{"formula": "Ti(cyclo[CCHCHCHCHCH]) adsorbed on Si/Ti-terminated Ti5Si3(0001)", "xc": "rev-vdW-DF2", "remark": "the program warned about an electronic state", "shortest bond from adsorbate Ti to surface Si [Å]": 2.53, "shortest bond from adsorbate Ti to surface Ti [Å]": 2.54, "shortest bond from adsorbate C to surface Si [Å]": 1.99, "shortest bond from adsorbate C to surface Ti [Å]": 2.21, "shortest bond from adsorbate H to surface Ti [Å]": 2.13, "longest Ti-C bond length within the adsorbate [Å]": 2.30}
{"formula": "Ti(N(CH3)2)2 adsorbed on Si-terminated C54-TiSi2(111)", "xc": "rev-vdW-DF2", "shortest bond from adsorbate Ti to surface Si [Å]": 2.55, "shortest bond from adsorbate Ti to surface Ti [Å]": 2.69, "shortest bond from adsorbate N to surface Si [Å]": 1.87, "longest Ti-N bond length within the adsorbate [Å]": 2.29, "longest C-N bond length within the adsorbate [Å]": 1.48}
{"formula": "Ti(CH3)2Cp adsorbed on Si-terminated TiSi(210) (axes b < c < a)", "xc": "rev-vdW-DF2", "shortest bond from adsorbate Ti to surface Si [Å]": 2.53, "shortest bond from adsorbate Ti to surface Ti [Å]": 3.10, "shortest bond from adsorbate C to surface Ti [Å]": 2.31, "shortest bond from adsorbate H to surface Ti [Å]": 2.04, "longest Ti-C bond length within the adsorbate [Å]": 2.42, "longest C-C bond length within the adsorbate [Å]": 1.43}
{"formula": "TiBr4 on the bare (010) surface of orthorhombic NiSi (Pnma, b the shortest lattice parameter)", "case": "molecular adsorption, coverage 0.89 nm⁻²", "xc": "rev-vdW-DF2", "remark": "may include a relaxation of the slab itself; the thin slab distorts; the surface is metastable, as it has a lower form; at best metastable, as a reacted form is lower in r2SCAN+rVV10", "shortest bond from adsorbate Ti to surface Si [Å]": 2.58}